Simulation summary

When a neutral arsenic-on-indium antisite defect (AsIn) (site 5 of 5) in As5GaIn5P (space group No. 156) (36-atom cell) is calculated with r2SCAN, the mean outward relaxation of the nearest neighbours around the defect is -0.014 Å and the maximum displacement of a host atom from its unrelaxed position is 0.025 Å. When a neutral boron-on-phosphorus antisite defect (BP) (site 1 of 2) in AlAs2B2P (space group No. 156) (48-atom cell) is calculated with PBEsol, the mean outward relaxation of the nearest neighbours around the defect is -0.174 Å and the maximum displacement of a host atom from its unrelaxed position is 0.195 Å. We ran PBE on a neutral zinc-site vacancy (VZn) (next to 3 S and 1 Se) in SSeZn2 (space group No. 156) (under +1% of biaxial strain in the (0001) plane, 36-atom cell) and found that its mean outward relaxation of the nearest neighbours around the defect is 0.001 Å and its maximum displacement of a host atom from its unrelaxed position is 0.160 Å. We ran PBE on a neutral vanadium-on-germanium antisite defect in Ge3V (space group No. 223) (32-atom cell) (remark: doubtful) and found that its mean outward relaxation of the nearest neighbours around the defect is -0.064 Å and its maximum displacement of a host atom from its unrelaxed position is 0.178 Å. When a neutral Ta vacancy in TaAl (space group P4/mmm) (32-atom cell) is calculated with PBE, the mean outward relaxation of the nearest neighbours around the defect is -0.029 Å and the maximum displacement of a host atom from its unrelaxed position is 0.036 Å. We ran rev-vdW-DF2 on a neutral oxygen-site vacancy (VO) in chromium oxybromide (space group No. 59) (24-atom cell) and found that its mean outward relaxation of the nearest neighbours around the defect is -0.005 Å and its maximum displacement of a host atom from its unrelaxed position is 0.080 Å. When a neutral phosphorus-site vacancy (VP) in palmierite-type O8P2Sr3 (52-atom cell) is calculated with PBE, the mean outward relaxation of the nearest neighbours around the defect is -0.281 Å and the maximum displacement of a host atom from its unrelaxed position is 1.462 Å. We ran PBEsol on a neutral silicon-on-germanium antisite defect (SiGe) in GeO4Si (space group No. 20) (24-atom cell) and found that its mean outward relaxation of the nearest neighbours around the defect is -0.126 Å and its maximum displacement of a host atom from its unrelaxed position is 0.146 Å. When a neutral sodium-site vacancy (VNa) in F3LiNa2 (space group No. 164) (24-atom cell) is calculated with PBE, the mean outward relaxation of the nearest neighbours around the defect is 0.111 Å and the maximum displacement of a host atom from its unrelaxed position is 0.155 Å. We ran PBEsol on a neutral lutetium-on-ruthenium antisite defect (LuRu) (site 1 of 2) in CLuRu3 (space group No. 65) (under +2.4% of biaxial strain in the (110) plane (on the ordered crystal's own axes), 30-atom cell) and found that its mean outward relaxation of the nearest neighbours around the defect is 0.163 Å and its maximum displacement of a host atom from its unrelaxed position is 0.164 Å. When a neutral lithium-site vacancy (VLi) in lithium iodate (space group No. 173) (30-atom cell) is calculated with PBE, the mean outward relaxation of the nearest neighbours around the defect is 0.149 Å and the maximum displacement of a host atom from its unrelaxed position is 0.532 Å. When a neutral carbon-site vacancy (VC) (next to 5 Ta and 1 Ti) in C3Ta2Ti (space group No. 139) (30-atom cell) is calculated with PBEsol, the mean outward relaxation of the nearest neighbours around the defect is 0.079 Å and the maximum displacement of a host atom from its unrelaxed position is 0.087 Å. When a neutral nitrogen-site vacancy (VN) (site 1 of 3) in AlB5N6 (space group No. 157) (36-atom cell) is calculated with PBE, the mean outward relaxation of the nearest neighbours around the defect is 0.095 Å and the maximum displacement of a host atom from its unrelaxed position is 0.390 Å. When a neutral oxygen-site vacancy (VO) (site 3 of 4) in MgO4Zn3 (space group No. 156) (32-atom cell) is calculated with PBEsol, the mean outward relaxation of the nearest neighbours around the defect is -0.075 Å and the maximum displacement of a host atom from its unrelaxed position is 0.294 Å. We ran PBE+D3(BJ) on a neutral sulfur-on-selenium antisite defect (SSe) in Ga4S2SeTe (space group No. 160) (32-atom cell) and found that its mean outward relaxation of the nearest neighbours around the defect is -0.035 Å and its maximum displacement of a host atom from its unrelaxed position is 0.035 Å. We ran PBEsol on a neutral Hf-on-Ti antisite in HfTi2N3 (space group P-3m1) (24-atom cell) and found that its mean outward relaxation of the nearest neighbours around the defect is 0.035 Å and its maximum displacement of a host atom from its unrelaxed position is 0.046 Å.